{"formula": "amorphous SiO2 with 4.1 OH per nm²", "case": "band of the bend of OH bonded to Si (mixed with the Si-O stretch of OH bonded to Si; motion of the slab's own bonds; the higher in wavenumber of 2 such; one mode per cell) at the reacting site after the step O-H* + O-SiMe2(NMe2)* → (O)2SiMe2* + HNMe2 (earlier: SiMe2(NMe2)2 binds at O-H and loses NMe2 as HNMe2), 1.5 nm² cell", "xc": "PBEsol", "remark": "such values missed their lab check in r2SCAN+rVV10; one small patch, and a learned potential made the glass; the product may have lower forms", "harmonic vibrational frequency [1/cm]": 1046}
{"formula": "Si(001)-(2×1):H surface (termination intact outside the sites involved)", "case": "band of the rock of SiH3 bonded to Si (2 modes per cell) at the reacting site after the step Si2H6(g) → Si2H5* + H* (at the two atoms of one dimer (bare Si and bare Si)), 2.4 nm² cell", "xc": "PBEsol", "remark": "the product may have lower forms", "intensity-weighted centroid of the harmonic frequencies [1/cm]": 479}